First-principles data

formula  system  functional  H-Sn distance at the transition state (a bond that the reaction forms) [Å]  Si-Cl distance at the transition state (a bond that the reaction forms) [Å]  H-Si distance at the transition state (a bond that the reaction breaks) [Å]  Sn-Cl distance at the transition state (a bond that the reaction breaks) [Å]  lower bound on the transition state's imaginary frequency [cm-1]
Ge(001) surface with a 2×1 surface unit cell and Cl termination  reaction SiH2Cl2(g) + Cl* → H* + SiHCl3(g) (exchange with a surface group; the two bonds swap partners) at a surface Sn atom next to Ge, 2.56 nm² simulation cell  r2SCAN+rVV10  1.91  2.29  1.68  2.67  138